Computed values

Q: What does r2SCAN give for TiO$_{2}$ (P3$_{2}$21, No. 154) (+1.6% uniaxial deformation along [1$\bar{1}$00], cell otherwise fixed)?
A: The mean distance to the nearest neighbour is 1.818 Å, the shortest distance from Ti to its first shell of neighbours is 1.816 Å and the longest distance from Ti to its first shell of neighbours is 1.820 Å.

Q: What does r2SCAN give for Co$_{3}$Pt$_{2}$Si$_{10}$ (I4/mmm, No. 139) ((100) plane strained biaxially by -1.5%, remaining dimensions unchanged)?
A: The mean distance to the nearest neighbour is 2.298 Å, the shortest distance from Co to its first shell of neighbours is 2.260 Å and the longest distance from Co to its first shell of neighbours is 2.309 Å.

Q: What does PBE give for Cr3Si-type Nb$_{3}$Rh (+3% uniaxial deformation along [110], cell otherwise fixed)?
A: The mean distance to the nearest neighbour is 2.676 Å, the shortest distance from Nb to its first shell of neighbours is 2.580 Å and the longest distance from Nb to its first shell of neighbours is 3.228 Å.

Task: estimate the PBEsol result for Rb$_{2}$AgSbCl$_{6}$ (Fm$\bar{3}$m, No. 225) (using the Cs$_{2}$AgSbCl$_{6}$ cell parameters).
Answer: mean distance to the nearest neighbour 2.859 Å and mean distance from the Rb site to its 12 nearest neighbours 3.736 Å